According to transition-state theory on rev-vdW-DF2//r2SCAN+rVV10 (no better than guessing on published processes), the initial uptake of bis(ethylcyclopentadienyl)ruthenium after the inhibitor 1,2,4-triazole (100 Pa; a full layer wherever it stays) on bare Ru(0001) versus methylated amorphous SiO2 (a model of SiOCH), with 2.8 Si-CH3 and 1.4 OH per nm² (precursor at 10 Pa) (remark: this method missed its lab check on sticking probabilities; first steps on ideal surfaces, not a film's selectivity; one patch of a glass that a learned potential made; the slab may have a lower form; this approach missed its lab check on selectivity; uptake on Ru(0001) is rough; uptake on SiOCH may be too high) has a log10 of the uptake rate ratio of Ru(0001) to SiOCH at 250 °C of 10.8 and a log10 of the uptake rate ratio of Ru(0001) to SiOCH at 350 °C of 8.4.